Computed values

| crystal | symmetry | system | theory | remark | result | lab value |
|---|---|---|---|---|---|---|
| Mg2Cd2HgTe5 | Imm2, no. 44 | (1 0 0)-oriented surface, 9.2 Å thin film | r²SCAN | - | calculated bandgap 2.06 eV | - |
| In2Ga3P5 | C2, no. 5 | neutral native phosphorus interstitial, 30-atom simulation cell | r²SCAN | - | calculated widest DOS gap near the Fermi level EF 0.435 eV; calculated gap between the highest occupied and lowest unoccupied levels 0.397 eV | Ga0.6In0.4P (alloy, F-43m): band gap = 1.85 eV (approximate, 30-35 nm film made by In ion implantation into GaP(111) and annealing) |
| LaRh6Se8 | R-3 | B substituting for Se (3-fold site), 1 in 16 | r²SCAN+SOC | - | mean density of states in a window of roughly ±0.4 eV centred on EF 0.443 states/eV per atom | - |
| Mn6AlGa2B6 | C2/m, no. 12 | - | SevenNet-l3i5 (machine-learned potential) | - | isotropic aggregate VS 3.629 km/s; Debye temperature derived from elastic moduli 577.6 K | - |
| Zn4S3Te | Amm2 | Se substituting for Te, 1 in 4 | SevenNet-l3i5 (machine-learned potential) | - | substitutional energy -0.92 eV | - |
| PuAl3 | Pm-3m | neutral Al vacancy, 32-atom cell | LDA+SOC | not the ground state | mean density of states in a window of roughly ±0.4 eV centred on EF 1.481 states/eV per atom; cell spin magnetic moment 36.73 Bohr magnetons; highest spin magnetic moment among all atomic sites 4.412 Bohr magnetons; largest single-atom μ_orb (magnitude) 2.393 Bohr magnetons | - |
| KAuO2 | Cmcm, no. 63 | (1 0 0)-oriented surface, 10.8 Å thin film | WC | doubtful: it includes the strain energy of another functional's geometry | surface energy per unit area 0.25 J m-2 | - |
| W3Se5Te | Cm | - | r²SCAN+D3(BJ) | - | E_f -0.51 eV per atom | - |
| Ag2Cu7 | P-31m, no. 162 | (11-20)-oriented surface, 4.6 Å thin film | r²SCAN | - | nearest-neighbor distance averaged over all atoms 2.471 angstrom; extent of the slab's atomic coordinates along the surface normal 3.305 angstrom; smallest interatomic separation 2.423 angstrom | - |
| W2Co3Cu3 | R32 | - | r²SCAN | - | E_f 0.28 eV per atom | - |
| FrSnTe3 | P-1, no. 2 | - | r²SCAN | - | E_f -0.58 eV per atom | - |
| Hf3TiNi4Ga2Bi2 | C2, no. 5 | - | HSE06 | - | volume per atom 17.7 Å³ per atom | - |